First-principles data

According to scalar-relativistic ωB97M-V, an isolated pair of neutral Li and O atoms (lowest electronic state found, head-on collision, by centre-of-mass energy) (remark: not checked against measurements) has a classical turning point at 1 eV of 1.087 Å, a classical turning point at 3 eV of 1.023 Å, a classical turning point at 10 eV of 0.884 Å, a classical turning point at 30 eV of 0.670 Å, a classical turning point at 100 eV of 0.4311 Å and a classical turning point at 300 eV of 0.2826 Å.

At the scalar-relativistic Hartree-Fock level, a pair of neutral Ne and W atoms in vacuum (lowest-lying state found, central collision (b = 0), energy in the centre-of-mass frame) (remark: not checked against measurements; lacks spin-orbit coupling, which matters here) shows a classical turning point at 1 eV of 2.218 Å, a classical turning point at 3 eV of 1.853 Å, a classical turning point at 10 eV of 1.508 Å, a classical turning point at 30 eV of 1.246 Å, a classical turning point at 100 eV of 0.950 Å and a classical turning point at 300 eV of 0.720 Å.

At the scalar-relativistic LDA level, a pair of neutral N and Bi atoms in vacuum (lowest-lying state found, central collision (b = 0), energy in the centre-of-mass frame) (remark: not checked against measurements; lacks spin-orbit coupling, which matters here) shows a classical turning point at 1 eV of 1.494 Å, a classical turning point at 3 eV of 1.449 Å, a classical turning point at 10 eV of 1.340 Å, a classical turning point at 30 eV of 1.176 Å, a classical turning point at 100 eV of 0.936 Å and a classical turning point at 300 eV of 0.708 Å.

At the scalar-relativistic CCSD(T) level, an isolated pair of neutral Cu and Ba atoms (lowest electronic state found, head-on collision, by centre-of-mass energy) (remark: not checked against measurements) shows a classical turning point at 1 eV of 2.058 Å, a classical turning point at 300 eV of 0.876 Å, a classical turning point at 1000 eV of 0.644 Å and a classical turning point at 3000 eV of 0.4594 Å.